Crystal & Space group & System & Method & Remark & Result \\
\hline
zinc blende GeSi & - & Si-site Ni (Ni$_{Si}$), chemically ordered alloy, defect charge -1, total spin 1/2, approximate point group Cs & DD-PBE0 on HSE06 geometries & not the lowest state that a search found; not HSE06's ground state & net spin on all the Ge atoms 0.30 electrons; net spin on all the Ni atoms 0.48 electrons; net spin on all the Si atoms 0.22 electrons \\
tetragonal GeO$_2$ & - & Ge-site Pt (Pt$_{Ge}$), charge +1, spin 1/2, about D2h symmetry & HSE & - & net spin on all the Ge atoms -0.01 electrons; net spin on all the O atoms 0.58 electrons; net spin on all the Pt atoms 0.43 electrons \\
monoclinic O$_2$Zr & - & Zr-site Si adjacent to Zr-site Ge (Si$_{Zr}$–Ge$_{Zr}$), -1 charge state, S = 1/2, symmetry close to C1 & r2SCAN on HSE06 geometries & this charge is never the stable one & net spin on all the Ge atoms 0.47 electrons; net spin on all the O atoms 0.49 electrons; net spin on all the Si atoms 0.00 electrons; net spin on all the Zr atoms 0.04 electrons \\
diamond-cubic Ge & Fd-3m & Y on Ge's site, at the measured lattice, charge 0, spin 1/2, about C3v symmetry & HSE & this charge is never the stable one; probably depends on the cell's size; sensitive to the k-mesh & net spin on all the Ge atoms 0.99 electrons; net spin on all the Y atoms 0.01 electrons \\